Computed values

crystal, system, method, remark, log10 of the reverse reaction rate per site in s⁻¹ at unit coverages and 300 °C
surface step RuCl2(CO)3* + Si* → RuCl(CO)3* + SiCl* on the (0001) face of ruthenium, -, harmonic transition-state theory on optB88-vdW//rev-vdW-DF2, "the same calculation in rev-vdW-DF2 missed its lab check on barriers; a ligand is bound by another atom than usual; only an estimate, as no saddle converged; further bonds break past the saddle", 3.4
the reaction H2O2* + O* → OOH* + OH* on Mo(110) precovered with 10.7 O per nm², 1.12 nm² cell, harmonic transition-state theory on RPBE//rev-vdW-DF2, "a bond is so stretched that an adsorbate may be little more than its pieces; a pose with a barely broken bond is lower; includes a transfer of charge that depends on the cell, and is probably overstated; an adsorbed state may be short-lived; the layer has a lower arrangement that the search missed; the layer rearranges into a higher form than its reference, and a lower one may exist; only an estimate, as no saddle converged", 1.5